Simulation summary

crystal & functional & remark & neutral-state formation energy at W-rich chemical potentials, with hexagonal close-packed scandium as the Sc source [eV] & neutral-state formation energy at S-rich chemical potentials, with hexagonal close-packed scandium as the Sc source [eV] \\
\hline
Sc on S's site in free-standing monolayer 2H-WS2 & r²SCAN+rVV10 & a lower bound, as the guest's own compounds aren't counted; not checked against measurements & 1.05 & 2.32 \\